Simulation summary

Within r2SCAN, trigonal Zn₅MgSe₂Te₄ (P3m1, #156) (uniaxial strain ∥ [11̄00]: +0.75%) is found to have a theoretical E_gap of 1.2 eV.